Simulation summary

According to r²SCAN, an In atom (with a share of the trapped electrons; neighbours O at 2.10, 2.24 and 2.28 Å; nearest metal Ga at 2.63 Å; 2.55 Å from the defect) at interstitial H (charge -1; as a hydroxyl; nearest metals In at 2.6 Å, In at 2.6 Å, In at 2.6 Å, Ga at 2.8 Å and In at 2.9 Å) in amorphous indium-gallium oxide (2:1 In:Ga) (remark: not checked against measurements; a learned potential made the glass; it may ionize in a larger cell; metals trap two of the electrons, and in HSE06 such forms are almost never as stable as charge +1; without the cell's charged background, about 0.2 eV higher per unit of positive charge; with the core hole its sign may differ) has an initial-state In 1s core-level binding energy shift relative to the In average in the defect-free film of 0.35 eV and an initial-state In 1s core-level shift (CLS) from the same atom's binding energy in the pristine structure of -0.37 eV.
At the ωB97M-V//ωB97X-D3(BJ) level, the gas-phase dissociation SiCl(NMe2)3⁺ → SiCl(NMe2)2 + NMe2⁺ (rearranged) (remark: not checked against measurements) shows an E$_{diss}$ at 0 K of 2.41 eV.
According to ωB97X-D3(BJ), the gas-phase reaction Mo((CH3)3CN)2(N(CH3)2)2 + SiH3OH → Mo((CH3)3CN)2(N(CH3)2)(OSiH3) + HN(CH3)2 (second reactant: a molecular model of a lone silanol, in its smallest model; surface modeled: silica) has an entropy of activation at 298 K and 1 bar (singlet pathway, from separated reactants) of -206.3 J/(mol K) and a ΔE$_{ZPE}$ (singlet TS minus separated reactants) of 1.1 kJ mol⁻¹.
At the HSE06 on r²SCAN geometries level, a Zn atom (bonded to 4 O at 1.90 to 2.03 Å) in amorphous gallium-zinc oxide (1:5 Ga:Zn) (non-defective cell, melt-quench realization 3) (remark: such values missed their lab check; a learned potential made the glass) shows a ⁶⁷Zn quadrupolar coupling constant C_Q of -20.9 MHz.
According to PBEsol (partly with r²SCAN force constants) + T-matrix and Boltzmann transport, a $\mathrm{Cr_{Al}}$ center in aluminum nitride (AlN) (neutral charge state, spin moment 3 μ$_B$, defect density 1×10²⁰ cm⁻³, orientationally averaged) (remark: the same calculation in r2SCAN missed its lab check; leaves out scattering by the defect's spin or reorientation; from a small supercell, whose images affect the defect strongly; the force constants are rough; sensitive to a small gap between the defect's levels) has a k$_L$ (T = 300 K, boundary scattering length 20 nm) of 28.2 W/m·K, a k$_L$ (T = 300 K, boundary scattering length 100 nm) of 56.3 W/m·K and a k$_L$ (T = 300 K, boundary scattering length 1000 nm) of 84.0 W/m·K.
According to PBEsol on HSE06 geometries, a $\mathrm{Pt_{Ga}}$ center in beta-gallium(III) oxide (charge 0, spin 1/2, on the Ga site with 6 O at a mean 2.00 Å, about C1 symmetry, nucleus: Ga with 6 O at 1.89 to 2.11 Å, 3.1 Å from the atom with the most spin) (remark: the isotropic part lacks core polarization) has an isotropic hf interaction constant a of ⁶⁹Ga of -17.1 MHz and a dipolar hyperfine coupling T(⁶⁹Ga) (A∥ = A$_{iso}$ + 2T) of 0.98 MHz.
According to B3LYP-D4/C-PCM, the second intermediate species in Si–N bond rupture through attack of HF$_2$⁻ on SiF$_3$-NHSiH$_3$ (a molecular model of silicon nitride) in aqueous medium (6 further explicit waters, etchant at 1 mol/L, associative path; at this point: adduct) has a d(Si–N) for the bond to the leaving group of 1.742 Å, a Si–O bond distance (new bond) of 1.669 Å and an angle between the newly formed bond and the leaving-group bond of 124 deg.
According to r²SCAN, an O atom (bonded to 3 In and 1 Ga at 1.83 to 2.29 Å) in amorphous In-Ga-Zn oxide (In:Ga:Zn = 3:2:1) (defect-free, quenched sample 3) (remark: such values missed their lab check; a learned potential made the glass) has a ¹⁷O quadrupolar coupling constant C_Q of -3.42 MHz and a quadrupole asymmetry parameter η of 0.66.